[r2SCAN meta-GGA] orthorhombic MgBaO2 [No. 62]: density = 5.39 g cm⁻³, energy above the convex hull of competing phases = 101 meV atom⁻¹, cohesive energy = 5.12 eV per atom